* La2SeF4 (space group P42/mnm): DFT (r2SCAN) bulk modulus 96 GPa
* GdRuO4 (space group P-1): DFT (r2SCAN) electrons per atom (filled shells, Gd 5d) 1.1, band centre from the valence band top (filled shells, Gd 5d) -3.46 eV, electrons per atom (filled shells, Gd 4f) 7.1, band centre from the valence band top (filled shells, Gd 4f) -2.87 eV, electrons per atom (filled shells, Ru 4d) 5.6, band centre from the valence band top (filled shells, Ru 4d) -4.28 eV